According to optPBE-vdW, TiSnS2Te2 (P3m1) has a volume of 26.6 Å³/atom.
At the PBEsol level, trigonal Au₂In₂Sb (P3̄m1) (under uniaxial strain of -4.5% in the [112̄0] direction, other dimensions fixed) (remark: without LO-TO splitting) shows a highest zone-center phonon frequency of 154 cm-1.
At the r²SCAN+SOC level, ZrTa2C2 (Immm) shows a volume of 13.9 Å³/atom.
According to HISS, AcAgOSe (P4/nmm) (+0.5% biaxial strain in the (110) plane) has a computed band gap of 2.38 eV.
According to SOGGA11, hexagonal ZnS has a computed band gap of 2.42 eV. As measured, it has a band gap of 3.91 eV (2H, 2 K, gap at Gamma).
According to HISS, WAl (Pmma) (on the lattice of WIr) has a density of states within about 0.2 eV of the Fermi level of 0.426 states/eV per atom and a mean Fermi velocity of 6.085 10⁵ m/s.
According to LDA, orthorhombic Au₃Sn (Pmmn) has a density of states within about 0.2 eV of the Fermi level of 0.254 states/eV per atom.
At the r²SCAN level, orthorhombic Ge₃Si₂C₃ (Fmm2) (remark: without LO-TO splitting) shows a highest zone-center phonon frequency of 731 cm-1.
At the PBEsol+DMFT level, tetragonal InZrPd₂ (P4/mmm) shows a largest lasting moment of a d shell in the paramagnet of 0.014 μB, a largest instantaneous moment of a d shell of 0.771 μB and a mass enhancement of the quasiparticles of 1.012.
According to LDA, cubic Sr₂CdTeO₆ (Fm3̄m) (remark: doubtful: it includes the strain energy of another functional's geometry) has a formation energy of -2.24 eV/atom.
According to PBEsol+SOC, orthorhombic ZrTaIrSi₂ (F222) has a density of states within about 0.4 eV of the Fermi level of 0.830 states/eV per atom.
At the HSE06 level, tetragonal LiBa₄CuC₂O₁₀ (I4̄2m) (under uniaxial strain of +0.75% in the [100] direction) shows a lattice constant c of 15.22 Å, a density of 5.234 g/cm³, a mean distance to the nearest neighbour of 1.803 Å, a shortest distance from O to its first shell of neighbours of 1.277 Å, a longest distance from O to its first shell of neighbours of 1.843 Å and a mean transverse strain of -0.174 %.